Calculated properties

| Crystal | Space group | Functional | Result |
|---|---|---|---|
| Y2ScSi2 | Immm, No. 71 | r²SCAN | formation energy from the elements -0.78 eV/atom |
| Cs2LuScS4 | P-3m1, No. 164 | r2SCAN+rVV10 | ab-plane hole mass 0.71 m0; hole effective mass along c 18 m0 |
| YbCN2 | Pnma, No. 62 | r2SCAN shifted to the HSE06 gap + SOC | refractive index for 589 nm light polarised parallel to the a-axis 3.23; refractive index along the b axis at 589 nm 2.98; n_c(589 nm) 3.50 |
| K2Ca3Br8 | C2/m, No. 12 | r2SCAN+rVV10 | K-site V_zz -0.91 ×10²¹ V/m²; quadrupole asymmetry parameter for potassium 0.05; K NQCC (absolute value) 1.33 MHz; highest-frequency K NQR line 0.667 MHz |
| CoAuSb2 | P-3m1, No. 164 | r²SCAN | Sb NQCC (absolute value) 139 MHz; highest-frequency Sb NQR line 41.6 MHz |
| AgZnSb | Aem2, No. 39 | r²SCAN | partial DOS of Ag 4d states at E_F per eV and Ag atom 0.011; partial DOS of Zn 3d states at E_F per eV and Zn atom 0.001; partial DOS of Sb 5s states at E_F per eV and Sb atom 0.008; partial DOS of Sb 5p states at E_F per eV and Sb atom 0.077 |
| magnesium phosphide (Mg3P2) | P-3m1, No. 164 | r2SCAN shifted to the HSE06 gap | n_o(589 nm) 3.09; n_c(589 nm) 3.27 |
| PdAuS2 | R-3m | r²SCAN | Pd 4d orbital occupancy per atom 8.7; palladium 4d band centre (filled states only, Fermi level at zero) -4.07 eV; Au 5d orbital occupancy per atom 9.5; gold 5d band centre (filled states only, Fermi level at zero) -3.80 eV; S 3p orbital occupancy per atom 4.5; sulfur 3p band centre (filled states only, Fermi level at zero) -4.39 eV |